First-principles data

ordered Hf0.5Zr0.5O2 (Pc, #7), Al_Zr-La_Zr complex, polar orthorhombic phase, Hf and Zr in alternate (001) planes, charge -1, spin 1/2, about C1 symmetry, nucleus: O with 2 Zr at 2.06 to 2.15 Å and 1 Hf at 2.13 Å, 2.65 Å from the atom with the most spin | HSE06 (remark: this charge is never the stable one) | site-projected net spin of p character (PAW sphere) 0.027 electrons
CuAu-I ordered In0.5Ga0.5As, S_As-Zn_Ga complex, In and Ga in alternate (001) planes (the real alloy is mostly random), charge 0, atom: S with 1 Ga at 2.45 Å, 1 Zn at 2.58 Å and 2 In at 2.62 Å, part of the defect | HSE06 ΔSCF on r2SCAN geometries (remark: such values missed their lab check, which had only other elements; one k-point can split like atoms by about 0.3 eV) | S 2p core-level binding energy shift relative to substitutional S on the As site in charge state +1 -0.37 eV
α-quartz SiO2 (P3221, #154), Al_Si-K_i complex, charge +1, spin 1/2, about C1 symmetry, nucleus: O with 1 Si at 1.63 Å, 1 Al at 1.75 Å and 1 K at 2.87 Å, 2.37 Å from the atom with the most spin | HSE06 (remark: HSE06, which gave the structure, may spread the hole too far) | site-projected net spin of p character (PAW sphere) 0.301 electrons
reaction cyclo[CH2CH2CH2CH2CH]* → cyclo[CH2CH2CH2CHCH]* + H* on Mo/N-terminated β-Mo2N(001) | harmonic transition-state theory on rev-vdW-DF2 (remark: this method missed its lab check on barriers) | log10 k_fwd (s⁻¹) at 200 °C 9.8 | log10 k_fwd (s⁻¹) at 300 °C 10.3 | log10 k_fwd (s⁻¹) at 400 °C 10.7 | log10 of the reverse rate coefficient in s⁻¹ per surface site at 300 °C, for unit coverages of the reacting species 5.6
amorphous In-Ga-O with In:Ga = 2:1, O atom (bonded to 2 In and 1 Ga; 3.46 Å from the defect) at an O vacancy holding one H (charge -1; as H on metal; the missing O was bonded to 1 In and 2 Ga; nearest metals In at 1.5 Å, Ga at 2.1 Å, Ga at 2.1 Å, In at 3.2 Å and Ga at 3.4 Å) | LAK on r2SCAN geometries (remark: such values missed their lab check; a learned potential made the glass; the structure isn't a minimum in HSE06; it may ionize in a larger cell; metals trap two of the electrons, and in HSE06 such forms are almost never as stable as charge +1) | oxygen-17 quadrupolar coupling C_Q 4.37 MHz
the reaction Ti(CH3CH(CH3)O)4* → Ti(CH3CH(CH3)O)3(CH3C(CH3)O)* + H* on Si-terminated C54-TiSi2(111) | harmonic transition-state theory on optB88-vdW//rev-vdW-DF2 (remark: the same calculation in rev-vdW-DF2 missed its lab check on barriers; DFT didn't follow the whole path) | log10 k_fwd (s⁻¹) at 200 °C 1.0 | log10 k_fwd (s⁻¹) at 300 °C 3.0 | log10 k_fwd (s⁻¹) at 400 °C 4.4
In at the Σ17 (530)[001] symmetrical tilt grain boundary in body-centred cubic Mo, one segregated atom for every 0.87 nm² of boundary | r2SCAN (remark: only its sign was checked against measurements) | Rice-Wang ΔW_sep per solute, no solute migration to a better surface site after cleavage (< 0 embrittling) -1.35 eV | W_sep(segregated) − W_sep(clean), as-cleaved solute position -0.25 J/m²
amorphous Ga-Zn oxide (Ga:Zn = 1:1), Ga atom (bonded to 4 O; 3.38 Å from the defect) at an O vacancy holding one H (charge +1; as H on metal; the missing O was bonded to 2 Ga and 1 Zn; nearest metals Ga at 1.5 Å, Ga at 2.1 Å, Zn at 2.3 Å, Ga at 3.3 Å and Ga at 3.4 Å) | LAK on r2SCAN geometries (remark: such values missed their lab check; a learned potential made the glass; the sign means little, as η is near 1) | ⁷¹Ga quadrupolar coupling constant C_Q 12.1 MHz